DFT results

[r2SCAN] tetragonal AuAs [I4/mmm]: volumetric mass density = 11.12 g/cc, average nearest-neighbor distance ⟨dNN⟩ = 2.576 Å, lattice constant a = 3.718 Å, lattice parameter c = 11.74 Å, average of the 6 shortest interatomic distances from the As site = 2.703 Å
[PBEsol] Co2RhNi3Mg6 [Immm]: volume per atom = 13.6 Å3/atom
[r²SCAN+rVV10] Hf3Mn2In [Cmmm], on the lattice of Hf3Ti2In: density of states within about 0.2 eV of the Fermi energy = 0.778 states/eV per atom, spin polarisation near the Fermi level = -23.15 %, maximum atom-resolved spin moment = 3.944 μ_B
[PBEsol] YAlIn2F8 [P-1]: static εr = 17.7